DFT results

| Formula | Space group | Theory | Result |
|---|---|---|---|
| BaPdSc2Se4 | Cmcm | r2SCAN | average Ba Bader charge 1.41 e; average Pd Bader charge -0.24 e; average Sc Bader charge 1.78 e; average Se Bader charge -1.19 e |
| orthorhombic Y2RuIrGe2 | Pmc21 | r2SCAN | average Y Bader charge 1.67 e; average Ru Bader charge -1.02 e; average Ir Bader charge -1.51 e; average Ge Bader charge -0.41 e |
| TaNb5 | Cmmm | r2SCAN | average Ta Bader charge -0.21 e; average Nb Bader charge 0.04 e |
| CaHf2TiN4 | Imma | r2SCAN | average Ca Bader charge 1.37 e; average Hf Bader charge 2.23 e; average Ti Bader charge 1.77 e; average N Bader charge -1.90 e |
| monoclinic Ca3La2Rh2 | C2/m | r2SCAN | average Ca Bader charge 1.06 e; average La Bader charge 0.70 e; average Rh Bader charge -2.28 e |
| tetragonal AgGa5Bi | P4/mmm | r2SCAN | average Ag Bader charge -0.24 e; average Ga Bader charge 0.04 e; average Bi Bader charge 0.06 e |
| monoclinic LaRuIn | C2/m | r2SCAN | average La Bader charge 1.30 e; average Ru Bader charge -1.10 e; average In Bader charge -0.20 e |
| Sc5ZnAl4 | P4/mmm | r2SCAN | average Sc Bader charge 1.31 e; average Zn Bader charge -1.35 e; average Al Bader charge -1.31 e |